DFT results

DFT (r2SCAN) predicts that Ni$_{8}$Sc (I4/mmm) has a Sc-site V$_{zz}$ of -0.56 ×10²¹ V/m², a (V$_{xx}$ − V$_{yy}$)/V$_{zz}$ at the Sc site of 0.00, an unsigned quadrupole coupling constant (QCC) of Sc of 2.98 MHz and a highest ν$_{NQR}$(Sc) of 0.639 MHz.

DFT (r2SCAN) predicts that ScHf4Rh5 (P4/mmm) has a Sc-site V$_{zz}$ of -0.51 ×10²¹ V/m², a (V$_{xx}$ − V$_{yy}$)/V$_{zz}$ at the Sc site of 0.00, an unsigned quadrupole coupling constant (QCC) of Sc of 2.73 MHz and a highest ν$_{NQR}$(Sc) of 0.584 MHz.

DFT (r2SCAN) gives BiO$_{3}$Sb (C2/c) a Sb-site V$_{zz}$ of -43.3 ×10²¹ V/m², a (V$_{xx}$ − V$_{yy}$)/V$_{zz}$ at the Sb site of 0.44, an unsigned quadrupole coupling constant (QCC) of Sb of 569 MHz and a highest ν$_{NQR}$(Sb) of 165 MHz.

DFT (r2SCAN) gives Ag$_{7}$InZn$_{5}$ (Imm2) an In-site V$_{zz}$ of 4.96 ×10²¹ V/m², a (V$_{xx}$ − V$_{yy}$)/V$_{zz}$ at the In site of 0.55, an unsigned quadrupole coupling constant (QCC) of In of 92.6 MHz and a highest ν$_{NQR}$(In) of 15.0 MHz.

DFT (r2SCAN) predicts that AlCuLaNi (R3m) has a La-site V$_{zz}$ of -8.68 ×10²¹ V/m², a (V$_{xx}$ − V$_{yy}$)/V$_{zz}$ at the La site of 0.00, an unsigned quadrupole coupling constant (QCC) of La of 43.2 MHz, a highest ν$_{NQR}$(La) of 9.26 MHz, a Ni-site V$_{zz}$ of 7.35 ×10²¹ V/m² and a (V$_{xx}$ − V$_{yy}$)/V$_{zz}$ at the Ni site of 0.00.

r²SCAN+rVV10 gives AgCl$_{5}$NaRb$_{2}$ (Cmc2$_{1}$) a Na-site V$_{zz}$ of 0.62 ×10²¹ V/m², a (V$_{xx}$ − V$_{yy}$)/V$_{zz}$ at the Na site of 0.85, an unsigned quadrupole coupling constant (QCC) of Na of 1.56 MHz, a highest ν$_{NQR}$(Na) of 0.871 MHz, an Ag-site V$_{zz}$ of 14.3 ×10²¹ V/m² and a (V$_{xx}$ − V$_{yy}$)/V$_{zz}$ at the Ag site of 0.47.

r²SCAN+rVV10 gives BiNaPo2 (R-3m) a Na-site V$_{zz}$ of -0.087 ×10²¹ V/m², a (V$_{xx}$ − V$_{yy}$)/V$_{zz}$ at the Na site of 0.00, an unsigned quadrupole coupling constant (QCC) of Na of 0.220 MHz, a highest ν$_{NQR}$(Na) of 0.110 MHz, a Bi-site V$_{zz}$ of 1.80 ×10²¹ V/m² and a (V$_{xx}$ − V$_{yy}$)/V$_{zz}$ at the Bi site of 0.00.

DFT (r2SCAN) gives Fe$_{2}$Ge$_{2}$Mn$_{2}$TaV (P-4m2) a Ta-site V$_{zz}$ of -18.2 ×10²¹ V/m², a (V$_{xx}$ − V$_{yy}$)/V$_{zz}$ at the Ta site of 0.00, an unsigned quadrupole coupling constant (QCC) of Ta of 1398 MHz, a highest ν$_{NQR}$(Ta) of 300 MHz, a V-site V$_{zz}$ of -1.97 ×10²¹ V/m² and a (V$_{xx}$ − V$_{yy}$)/V$_{zz}$ at the V site of 0.00.

r²SCAN+rVV10 predicts that C$_{24}$H$_{10}$Br$_{2}$F$_{8}$N$_{4}$ (P-1) has a Br-site V$_{zz}$ of 88.1 ×10²¹ V/m², a (V$_{xx}$ − V$_{yy}$)/V$_{zz}$ at the Br site of 0.13, an unsigned quadrupole coupling constant (QCC) of Br of 657 MHz and a highest ν$_{NQR}$(Br) of 330 MHz.

DFT (r2SCAN) gives CoFeScSi$_{2}$ (I-4m2) a Sc-site V$_{zz}$ of -2.19 ×10²¹ V/m², a (V$_{xx}$ − V$_{yy}$)/V$_{zz}$ at the Sc site of 0.00, an unsigned quadrupole coupling constant (QCC) of Sc of 11.6 MHz, a highest ν$_{NQR}$(Sc) of 2.50 MHz, a Fe-site V$_{zz}$ of 0.42 ×10²¹ V/m² and a (V$_{xx}$ − V$_{yy}$)/V$_{zz}$ at the Fe site of 0.00.

DFT (r2SCAN) predicts that FrCuAlF6 (Imma) has a Fr-site V$_{zz}$ of 9.77 ×10²¹ V/m², a (V$_{xx}$ − V$_{yy}$)/V$_{zz}$ at the Fr site of 0.01, a Cu-site V$_{zz}$ of 28.7 ×10²¹ V/m², a (V$_{xx}$ − V$_{yy}$)/V$_{zz}$ at the Cu site of 0.01, an unsigned quadrupole coupling constant (QCC) of Cu of 153 MHz and a highest ν$_{NQR}$(Cu) of 76.4 MHz.

DFT (r2SCAN) predicts that S$_{2}$ScZr (R3m) has a Sc-site V$_{zz}$ of -1.54 ×10²¹ V/m², a (V$_{xx}$ − V$_{yy}$)/V$_{zz}$ at the Sc site of 0.00, an unsigned quadrupole coupling constant (QCC) of Sc of 8.18 MHz, a highest ν$_{NQR}$(Sc) of 1.75 MHz, a Zr-site V$_{zz}$ of 0.83 ×10²¹ V/m² and a (V$_{xx}$ − V$_{yy}$)/V$_{zz}$ at the Zr site of 0.00.

DFT (r2SCAN) gives barium lanthanum beryllium sulfide (BaLa<sub>2</sub>BeS<sub>5</sub>) (P2<sub>1</sub>/c, monoclinic) a Ba-site V$_{zz}$ of 4.15 ×10²¹ V/m², a (V$_{xx}$ − V$_{yy}$)/V$_{zz}$ at the Ba site of 0.64, an unsigned quadrupole coupling constant (QCC) of Ba of 23.7 MHz, a highest ν$_{NQR}$(Ba) of 12.6 MHz, a Be-site V$_{zz}$ of -0.119 ×10²¹ V/m² and a (V$_{xx}$ − V$_{yy}$)/V$_{zz}$ at the Be site of 0.68.

r²SCAN+rVV10 gives Cs$_{4}$La$_{3}$PaS$_{8}$ (R-3m) a La-site V$_{zz}$ of 7.28 ×10²¹ V/m², a (V$_{xx}$ − V$_{yy}$)/V$_{zz}$ at the La site of 0.10, an unsigned quadrupole coupling constant (QCC) of La of 36.3 MHz and a highest ν$_{NQR}$(La) of 7.76 MHz.

DFT (r2SCAN) predicts that melilite-type Ba$_{2}$CdGe$_{2}$O$_{7}$ has a Ge-site V$_{zz}$ of 8.99 ×10²¹ V/m², a (V$_{xx}$ − V$_{yy}$)/V$_{zz}$ at the Ge site of 0.87, an unsigned quadrupole coupling constant (QCC) of Ge of 42.6 MHz and a highest ν$_{NQR}$(Ge) of 6.64 MHz.

DFT (r2SCAN) predicts that Nb$_{2}$RhTa (P4$_{2}$/mmc) has a Ta-site V$_{zz}$ of 15.3 ×10²¹ V/m², a (V$_{xx}$ − V$_{yy}$)/V$_{zz}$ at the Ta site of 0.00, an unsigned quadrupole coupling constant (QCC) of Ta of 1170 MHz, a highest ν$_{NQR}$(Ta) of 251 MHz, a Nb-site V$_{zz}$ of 10.4 ×10²¹ V/m² and a (V$_{xx}$ − V$_{yy}$)/V$_{zz}$ at the Nb site of 0.24.

r²SCAN+U gives Ca$_{3}$MnO$_{8}$Sr$_{4}$ (R-3m) a Ca-site V$_{zz}$ of 1.50 ×10²¹ V/m², a (V$_{xx}$ − V$_{yy}$)/V$_{zz}$ at the Ca site of 0.27, an unsigned quadrupole coupling constant (QCC) of Ca of 1.48 MHz, a highest ν$_{NQR}$(Ca) of 0.315 MHz, a Mn-site V$_{zz}$ of 0.95 ×10²¹ V/m² and a (V$_{xx}$ − V$_{yy}$)/V$_{zz}$ at the Mn site of 0.00.

DFT (r2SCAN) gives Sc2FeRu3 (R-3m) a Ru-site V$_{zz}$ of 3.37 ×10²¹ V/m², a (V$_{xx}$ − V$_{yy}$)/V$_{zz}$ at the Ru site of 0.50, an unsigned quadrupole coupling constant (QCC) of Ru of 37.4 MHz and a highest ν$_{NQR}$(Ru) of 10.7 MHz.

DFT (r2SCAN) gives Y3CBi (Cmmm) a C-site V$_{zz}$ of -0.46 ×10²¹ V/m², a (V$_{xx}$ − V$_{yy}$)/V$_{zz}$ at the C site of 0.06, a Bi-site V$_{zz}$ of 6.11 ×10²¹ V/m², a (V$_{xx}$ − V$_{yy}$)/V$_{zz}$ at the Bi site of 0.60, an unsigned quadrupole coupling constant (QCC) of Bi of 62.3 MHz and a highest ν$_{NQR}$(Bi) of 10.1 MHz.

DFT (r2SCAN) gives AsCoNSr$_{2}$ (P4/mmm) a N-site V$_{zz}$ of -2.54 ×10²¹ V/m², a (V$_{xx}$ − V$_{yy}$)/V$_{zz}$ at the N site of 0.00, an unsigned quadrupole coupling constant (QCC) of N of 1.26 MHz and a highest ν$_{NQR}$(N) of 0.941 MHz.

r²SCAN+rVV10 gives BiCaSn (Cmcm) a Bi-site V$_{zz}$ of -76.0 ×10²¹ V/m², a (V$_{xx}$ − V$_{yy}$)/V$_{zz}$ at the Bi site of 0.94, an unsigned quadrupole coupling constant (QCC) of Bi of 775 MHz and a highest ν$_{NQR}$(Bi) of 120 MHz.

DFT (r2SCAN) predicts that AgBaF$_{6}$Ga (P312) has a Ga-site V$_{zz}$ of 0.09 ×10²¹ V/m², a (V$_{xx}$ − V$_{yy}$)/V$_{zz}$ at the Ga site of 0.00, an unsigned quadrupole coupling constant (QCC) of Ga of 0.373 MHz, a highest ν$_{NQR}$(Ga) of 0.187 MHz, a F-site V$_{zz}$ of 7.82 ×10²¹ V/m² and a (V$_{xx}$ − V$_{yy}$)/V$_{zz}$ at the F site of 0.54.

DFT (r2SCAN) gives Al$_{3}$AuLa$_{2}$Pt$_{4}$ (P-4m2) a La-site V$_{zz}$ of 6.02 ×10²¹ V/m², a (V$_{xx}$ − V$_{yy}$)/V$_{zz}$ at the La site of 0.99, an unsigned quadrupole coupling constant (QCC) of La of 30.0 MHz and a highest ν$_{NQR}$(La) of 5.75 MHz.

DFT (r2SCAN) gives Li2PbTeO6 (Pnn2) a Pb-site V$_{zz}$ of -13.9 ×10²¹ V/m², a (V$_{xx}$ − V$_{yy}$)/V$_{zz}$ at the Pb site of 0.01, a Te-site V$_{zz}$ of -4.87 ×10²¹ V/m² and a (V$_{xx}$ − V$_{yy}$)/V$_{zz}$ at the Te site of 0.18.

r²SCAN+U gives CuNiF5 (Immm) a Cu-site V$_{zz}$ of -2.58 ×10²¹ V/m², a (V$_{xx}$ − V$_{yy}$)/V$_{zz}$ at the Cu site of 0.31, an unsigned quadrupole coupling constant (QCC) of Cu of 13.7 MHz, a highest ν$_{NQR}$(Cu) of 6.97 MHz, a Ni-site V$_{zz}$ of -9.23 ×10²¹ V/m² and a (V$_{xx}$ − V$_{yy}$)/V$_{zz}$ at the Ni site of 0.15.

DFT (r2SCAN) predicts that Mg$_{3}$Pd$_{2}$Ti (Fd-3m) has a Mg-site V$_{zz}$ of -1.52 ×10²¹ V/m², a (V$_{xx}$ − V$_{yy}$)/V$_{zz}$ at the Mg site of 0.70, an unsigned quadrupole coupling constant (QCC) of Mg of 7.32 MHz, a highest ν$_{NQR}$(Mg) of 2.03 MHz, a Ti-site V$_{zz}$ of -4.04 ×10²¹ V/m² and a (V$_{xx}$ − V$_{yy}$)/V$_{zz}$ at the Ti site of 0.00.

DFT (r2SCAN) gives Ni$_{2}$SrZn$_{2}$ (I4/mmm) a Sr-site V$_{zz}$ of 2.82 ×10²¹ V/m², a (V$_{xx}$ − V$_{yy}$)/V$_{zz}$ at the Sr site of 0.00, an unsigned quadrupole coupling constant (QCC) of Sr of 20.8 MHz, a highest ν$_{NQR}$(Sr) of 3.47 MHz, a Ni-site V$_{zz}$ of -0.66 ×10²¹ V/m² and a (V$_{xx}$ − V$_{yy}$)/V$_{zz}$ at the Ni site of 0.00.

r²SCAN+rVV10 predicts that InSbTe$_{3}$ (Pnma) has an In-site V$_{zz}$ of -10.3 ×10²¹ V/m², a (V$_{xx}$ − V$_{yy}$)/V$_{zz}$ at the In site of 0.38, an unsigned quadrupole coupling constant (QCC) of In of 193 MHz, a highest ν$_{NQR}$(In) of 31.8 MHz, a Sb-site V$_{zz}$ of -17.2 ×10²¹ V/m² and a (V$_{xx}$ − V$_{yy}$)/V$_{zz}$ at the Sb site of 0.12.

DFT (r2SCAN) predicts that La$_{4}$O$_{4}$S$_{2}$Se (Amm2) has a Se-site V$_{zz}$ of 5.44 ×10²¹ V/m², a (V$_{xx}$ − V$_{yy}$)/V$_{zz}$ at the Se site of 0.86, a S-site V$_{zz}$ of 24.5 ×10²¹ V/m², a (V$_{xx}$ − V$_{yy}$)/V$_{zz}$ at the S site of 0.03, an unsigned quadrupole coupling constant (QCC) of S of 41.2 MHz and a highest ν$_{NQR}$(S) of 20.6 MHz.

DFT (r2SCAN) gives Er$_{2}$Li$_{3}$Se$_{6}$Y (C2/m) an Y-site V$_{zz}$ of 0.57 ×10²¹ V/m² and a (V$_{xx}$ − V$_{yy}$)/V$_{zz}$ at the Y site of 0.12.

DFT (r2SCAN) predicts that Ca$_{2}$CuNi$_{3}$Sn$_{4}$ (P-4m2) has a Ca-site V$_{zz}$ of 0.76 ×10²¹ V/m², a (V$_{xx}$ − V$_{yy}$)/V$_{zz}$ at the Ca site of 0.38, an unsigned quadrupole coupling constant (QCC) of Ca of 0.754 MHz, a highest ν$_{NQR}$(Ca) of 0.159 MHz, a Cu-site V$_{zz}$ of 1.14 ×10²¹ V/m² and a (V$_{xx}$ − V$_{yy}$)/V$_{zz}$ at the Cu site of 0.00.

DFT (r2SCAN) gives B$_{4}$FeHf (Cmmm) a Hf-site V$_{zz}$ of -2.95 ×10²¹ V/m², a (V$_{xx}$ − V$_{yy}$)/V$_{zz}$ at the Hf site of 0.12, an unsigned quadrupole coupling constant (QCC) of Hf of 240 MHz, a highest ν$_{NQR}$(Hf) of 51.4 MHz, a Fe-site V$_{zz}$ of -0.51 ×10²¹ V/m² and a (V$_{xx}$ − V$_{yy}$)/V$_{zz}$ at the Fe site of 0.67.